DFT results

| Crystal | Space group | Theory | Result |
|---|---|---|---|
| YCuGa2 | Cmcm | DFT (r2SCAN) | EFG V_zz (Y) -0.56 ×10²¹ V/m²; η_Q(Y) 0.10; EFG V_zz (Cu) 1.22 ×10²¹ V/m²; η_Q(Cu) 0.66; magnitude of the Cu quadrupole coupling constant 6.51 MHz; highest Cu NQR frequency 3.49 MHz |
| AgBiCoF6 | P-31c, no. 163 | r²SCAN+U | EFG V_zz (Co) 9.93 ×10²¹ V/m²; η_Q(Co) 0.00; magnitude of the Co quadrupole coupling constant 101 MHz; highest Co NQR frequency 21.6 MHz; EFG V_zz (F) -5.98 ×10²¹ V/m²; η_Q(F) 0.38 |
| Ag3La2Mg6 | P-62m, no. 189 | DFT (r2SCAN) | EFG V_zz (La) -1.77 ×10²¹ V/m²; η_Q(La) 0.00; magnitude of the La quadrupole coupling constant 8.83 MHz; highest La NQR frequency 1.89 MHz; EFG V_zz (Ag) 1.11 ×10²¹ V/m²; η_Q(Ag) 0.48 |
| AgIn4Mg5 | P4/mmm, no. 123 | DFT (r2SCAN) | EFG V_zz (Ag) 2.80 ×10²¹ V/m²; η_Q(Ag) 0.00 |
| BiHf2InNi2 | I-42d, no. 122 | DFT (r2SCAN) | EFG V_zz (Bi) 7.35 ×10²¹ V/m²; η_Q(Bi) 0.00; magnitude of the Bi quadrupole coupling constant 75.0 MHz; highest Bi NQR frequency 12.5 MHz |
| BaLaNiS3 | Cmcm, no. 63 | r²SCAN+rVV10 | EFG V_zz (Ba) 3.34 ×10²¹ V/m²; η_Q(Ba) 0.71; magnitude of the Ba quadrupole coupling constant 19.0 MHz; highest Ba NQR frequency 10.3 MHz; EFG V_zz (La) 7.68 ×10²¹ V/m²; η_Q(La) 0.21 |
| AlCu5Zr2 | Pbam, no. 55 | DFT (r2SCAN) | EFG V_zz (Zr) -2.12 ×10²¹ V/m²; η_Q(Zr) 0.47; magnitude of the Zr quadrupole coupling constant 9.03 MHz; highest Zr NQR frequency 2.61 MHz; EFG V_zz (Al) 2.31 ×10²¹ V/m²; η_Q(Al) 0.29 |
| C5H6N10O | P-1 | r²SCAN+rVV10 | EFG V_zz (O) 20.1 ×10²¹ V/m²; η_Q(O) 0.47; magnitude of the O quadrupole coupling constant 12.5 MHz; highest O NQR frequency 3.60 MHz |